Simulation summary

r2SCAN predicts that Au₂PdInSn₄ [P2/m] (+0.75% equibiaxial strain in (001)) has a D(E) averaged from about 0.2 eV below to about 0.2 eV above EF of 0.405 states/eV per atom, a strain energy of 0.554 meV atom⁻¹ and a half-trace of the in-plane stress tensor (compression negative) of 0.603 GPa.
PBE predicts that cubic VFeSb has a Poisson's ratio from the Hill-averaged bulk and shear moduli of 0.335, a speed of sound (longitudinal, polycrystalline) of 5.524 km s⁻¹, an isotropic aggregate VS of 2.753 km s⁻¹ and an elastic-constant Debye temperature TD of 363.7 K.
PBEsol gives In₇AlAs₈ [Pmm2] (+1.5% equibiaxial strain in (001)) a strain energy of 2.589 meV atom⁻¹ and a half-trace of the in-plane stress tensor (compression negative) of 1.010 GPa.
PBE predicts that B27 titanium monosilicide (-0.75% equibiaxial strain in (001)) has a longest Si–X distance (X = first-shell neighbor) of 2.763 angstrom and a perpendicular strain ε⊥ along the (001) normal of 0.380 %.
r2SCAN gives GeNbCSn [Pmm2] an E_f of 0.50 eV atom⁻¹.
MACE-MPA-0 (machine-learned potential) predicts that Cu₃In₅Al [P3m1] (remark: without LO-TO splitting) has a highest Γ-point phonon frequency of 173 cm^-1.
PBE+D3 predicts that MgZnPF [P-6m2] (remark: doubtful) has a harmonic mean of the directional hole effective masses of 0.267 m_0.
PBEsol gives Fe₃PdPt₃Ni₅ [Pmmm] a density of 12.95 g/cc, an average distance from each atom to its closest neighbor of 2.515 angstrom, a cell parameter a of 3.688 angstrom, a b of 3.702 angstrom, a c of 10.83 angstrom and an average distance from the Pd site to its 12 nearest neighbors of 2.698 angstrom.